First-principles data

Ir(111) slab with a p(2×2) array of O adatoms in threefold fcc positions (¼ monolayer), surface Ir atom (bonded to 9 Ir, and to F of the adsorbate; 1.2 Å below the adsorbate-free surface's top heavy atom) beside adsorbed atomic F, surface concentration Γ = 0.98 nm⁻² | r2SCAN ΔSCF on r2SCAN+rVV10 geometries (remark: its lab check passed, but had no case like this) | core-level Ir 4f7/2 binding energy (from the Fermi level, calibrated to one measured line) 60.80 eV | core-level Ir 4f7/2 binding-energy shift (relative to the substrate's own line) 0.00 eV | initial-state part of the Ir 4f7/2 shift (relative to the substrate's own line) -0.02 eV | final-state (screening) part of the Ir 4f7/2 shift (relative to the substrate's own line) 0.02 eV